Computed values

crystal; symmetry; method; net magnetic moment μ [μB/atom]
BeB2C2; Pbcm; DFT-r2SCAN; 0.0
ZrTa7SeS; P4/nmm; DFT-PBE; 0.0
BOF; P21; r2SCAN+rVV10; 0.0
GdOBr; P4/nmm; r2SCAN+rVV10; 0.0
ferroelectric alpha-K2ZnBr4; P21; DFT-PBE; 0.0
RbCoF4; P4/mbm; r2SCAN+U; 0.0
Rb3Hg4F12; Im-3m; DFT-r2SCAN; 0.0
Te6ICl2; Cm; r2SCAN+rVV10; 0.0